DFT results

Pd6CoNi2Sn3 (space group C2/m) | DFT-r2SCAN | average nearest-neighbor distance at the 12-coordinate Co site 2.784 Å
chalcopyrite AgGaS2 (space group No. 122), +1.6% biaxial strain in the (110) plane, other dimensions held | DFT-PBEsol | directionally averaged hole effective mass (harmonic mean) 0.349 m_0 | half-trace of the in-plane stress tensor (compression negative) 2.428 GPa